First-principles data

* MgPd$_2$Zn$_5$ (space group #55): r²SCAN Zn–Zn nearest-neighbor distance 2.65 Å, minimum palladium–zinc bond distance d$_{min}$ 2.69 Å, minimum magnesium–palladium bond distance d$_{min}$ 2.71 Å
* Rh7Te (space group Fm-3m): r²SCAN calculated E$_g$ (with SOC) 0.00 eV
* CoLaNi (space group #187): r²SCAN small-sphere absorption in water over the 400–700 nm range 13 μm²/μm³, small-sphere absorption in water over the 700–1350 nm range 3.9 μm²/μm³
* Ca$_2$Pd$_3$RhSn$_4$ (space group #115): r²SCAN width of the hyperbolic region 0.00 eV, absorptive part ε$_2$ of the interband dielectric function averaged from 800 to 2500 nm 38